r2SCAN predicts that Ta2Cu (I4/mcm) has a 5d-projected electron count per Ta site in the occupied bands of 4.1, an occupied Ta 5d band center relative to the Fermi level of -2.12 eV, a 3d-projected electron count per Cu site in the occupied bands of 9.5 and an occupied Cu 3d band center relative to the Fermi level of -4.09 eV.

r2SCAN predicts that cubic ZrCoPtIn (F-43m, No. 216) has a 4d-projected electron count per Zr site in the occupied bands of 3.1, an occupied Zr 4d band center relative to the Fermi level of -2.88 eV, a 3d-projected electron count per Co site in the occupied bands of 7.8, an occupied Co 3d band center relative to the Fermi level of -2.47 eV, a 5d-projected electron count per Pt site in the occupied bands of 8.9 and an occupied Pt 5d band center relative to the Fermi level of -4.07 eV.

r2SCAN+U+rVV10 gives monoclinic CsZnMnCl5 (C2/c, No. 15) a 3p-projected electron count per Cl site in the occupied bands of 5.7 and a mean energy of the filled chlorine 3p states measured from the valence band edge of -1.94 eV.

r2SCAN predicts that Sc2N (P63mc) has a 3d-projected electron count per Sc site in the occupied bands of 1.7, an occupied Sc 3d band center relative to the Fermi level of -2.20 eV, a 2p-projected electron count per N site in the occupied bands of 4.2 and an occupied N 2p band center relative to the Fermi level of -4.35 eV.

r2SCAN predicts that orthorhombic BaSn2IF5 (Pmma, No. 51) has a 5p-projected electron count per Ba site in the occupied bands of 5.9, a mean energy of the filled barium 5p states measured from the valence band edge of -11.63 eV, a 5s-projected electron count per Sn site in the occupied bands of 1.8, a mean energy of the filled tin 5s states measured from the valence band edge of -4.20 eV, a 5p-projected electron count per Sn site in the occupied bands of 1.0 and a mean energy of the filled tin 5p states measured from the valence band edge of -3.99 eV.

r2SCAN+rVV10 predicts that cubic La8GeSe7 (Fm-3m, No. 225) has a 5d-projected electron count per La site in the occupied bands of 2.1, a 4f-projected electron count per La site in the occupied bands of 0.2, an occupied La 4f band center relative to the Fermi level of -2.28 eV, a 4s-projected electron count per Ge site in the occupied bands of 1.3, an occupied Ge 4s band center relative to the Fermi level of -7.95 eV and a 4p-projected electron count per Ge site in the occupied bands of 3.0.

r2SCAN predicts that rhombohedral MgSn2 (R-3m, No. 166) has a 5s-projected electron count per Sn site in the occupied bands of 1.6, an occupied Sn 5s band center relative to the Fermi level of -7.37 eV, a 5p-projected electron count per Sn site in the occupied bands of 3.0 and an occupied Sn 5p band center relative to the Fermi level of -2.99 eV.

r2SCAN gives monoclinic Ba3AgIn3 (C2/m, No. 12) a 5p-projected electron count per In site in the occupied bands of 2.8 and an occupied In 5p band center relative to the Fermi level of -1.34 eV.